Simulation summary

When STF-type SiO2 at 320 K and 1 bar is calculated with PBE-D3(BJ), the energy with respect to the quartz polymorph is 10.8 kJ/mol per T.